Computed values

Task: estimate the PBE result for the rhombohedral lanthanum oxyfluoride(112̄0) surface (No. 166) (6.0 Å film).
Answer: ionization potential 4.51 eV